Simulation summary

Within r²SCAN, Cu interstitial in amorphous SiOCN with an H content of 11% (charge state 0, averaged over the lowest-energy site in each cell) (remark: the glass is a bond-switching model) is found to have a Bader charge of Cu of 0.26 e and a net spin moment of 1 μB. A Mg(In) center in cubic indium sesquioxide (charge 0, spin 1/2, on the In site with 6 O at a mean 2.19 Å, about C2 symmetry, nucleus: In with 6 O at 2.17 to 2.23 Å, 4.74 Å from the atom with the most spin, mean of 2 alike) was studied in PBEsol on HSE06 geometries (remark: a lower, rearranged state exists; the isotropic part lacks core polarization), where its isotropic ¹¹⁵In hyperfine coupling a equals -10.1 MHz and its axial ¹¹⁵In hyperfine coupling b (A∥ = a + 2b) equals 0.45 MHz. rutile TiO2 (P1 phase, (101) film, 50% of the mismatch to SnO2 accommodated by strain) was studied in r²SCAN+rVV10 (remark: not checked against measurements; its symmetry isn't settled), where its theoretical band gap equals 2.27 eV. Within RPBE//rev-vdW-DF2, O2* → 2 O* on O-precovered Ru(0001) (11.8 O/nm²) (surface cell area 1.02 nm²) (remark: any barrier to entering the layer is left out) is found to have an energy of the transition state relative to the gas-phase reactant of 0.01 eV. Within a collision-limit estimate on ωB97M(2)//PBE0-D3(BJ), the gas-phase reaction Sn(SMe)4 → Sn(SMe)3 + SMe (remark: not checked against measurements) is found to have a log10 of an upper bound on the high-pressure rate constant in s⁻¹ (200 °C) of -11.3, a log10 of an upper bound on the high-pressure rate constant in s⁻¹ (300 °C) of -5.8 and a log10 of an upper bound on the high-pressure rate constant in s⁻¹ (400 °C) of -2.0. Within r²SCAN ΔSCF, an O atom (bonded to 2 Hf at 1.97 Å with an angle of 157°; 3.2 Å from the defect's centre; 4.5 Å into the amorphous HfO2 from the electrode's outer plane) at Al on Hf's site (2.4 Å into the amorphous HfO2 from the electrode's outer plane) in a stack of amorphous HfO2 and amorphous SiO2 between TiN(001) electrodes with 1.7 more O per nm² (remark: atoms' shifts narrowly missed their lab check; one small model of the interface; includes a wider rearrangement of the stack; the shift's zero is unsure by a few tenths of an eV) is found to have a core-level O 1s binding-energy shift (relative to the mean line 3 to 5.5 Å from the metal in the amorphous HfO2 without the defect) of -1.14 eV. Within r²SCAN, an O atom (bonded to 2 In and 1 Ga; 3.90 Å from the defect) at an O vacancy (charge +2; the missing O was bonded to 2 In and 2 Zn; nearest metals In at 2.4 Å, Zn at 2.4 Å, In at 2.4 Å, Zn at 2.5 Å and Zn at 3.2 Å) in melt-quenched amorphous InGaZnO4 (quench rate 270 K/ps) (remark: not checked against measurements; a learned potential made the glass; without the cell's charged background, about 0.2 eV higher per unit of positive charge; with the core hole its sign may differ) is found to have an initial-state O 1s binding-energy shift (relative to its element's mean in the defect-free film) of 0.05 eV and an initial-state O 1s binding-energy shift (relative to the same atom without the defect) of -0.05 eV. the reaction P2* → 2 P* on Si-terminated MnP-type RhSi(011) (axes b < a < c) was studied in optB88-vdW//rev-vdW-DF2 (remark: the same calculation in rev-vdW-DF2 missed its lab check), where its activation barrier from the adsorbed reactant equals 0.42 eV. Within rev-vdW-DF2, the NiSi(111) slab with one Pd atom substituted at the Ni site 0.5 Å below its Ni/Si-terminated surface (lattice constants ordered b < a < c) (remark: this method missed its lab check on pure metals) is found to have a substitution energy (Pd taken from solid Pd, Ni returned to ferromagnetic solid Ni) of -0.17 eV and a segregation energy (from the like site 4.0 Å deep, negative if this site is favored) of -0.39 eV. the aqueous cleavage of the Si-N bond of Si(NH2)3-N(CH3)2 (a cluster model of SiCN) by acid hydrolysis with H3O⁺ (3 further explicit waters, etchant at 1 mol/L, associative path) was studied in ωB97M-V/SMD//B3LYP-D4 (remark: this method missed its lab check; probably overstates the barrier, as another protonated group would leave first; ωB97M-V's Si-N barriers are far below those from measured etch rates), where its Gibbs energy barrier at 25 °C (largest rise from the reactants or any minimum reached first) equals 37.2 kJ/mol and its log10 of the Eyring rate per bond in s⁻¹ (25 °C, 1 mol/L of etchant) equals 6.3. Within r²SCAN+rVV10, the reaction Hf(NMe2)4 → C8H23HfN4* + H* (by C-H scission, on the surface's metal atoms; Hf(NMe2)4 = tetrakis(dimethylamido)hafnium) at a full inhibitor layer of pyridine (bound by pyridine → C5H4N* + ½ H2; 4.5 per nm²), less one molecule per cell, on clean (100) surface of TiN (1.78 nm² supercell) (remark: not checked against measurements) is found to have a reaction energy (from the separated reactants to the adsorbed products) of 1.38 eV. An O atom (bonded to 2 In and 1 Ga at 1.83 to 2.15 Å) in amorphous InGaZnO_x (In/Ga/Zn molar ratio 3/1/1) (pristine, quenched model 4) was studied in HSE06 on r²SCAN geometries (remark: such values missed their lab check; a learned potential made the glass), where its quadrupole coupling C_Q of ¹⁷O equals 5.04 MHz.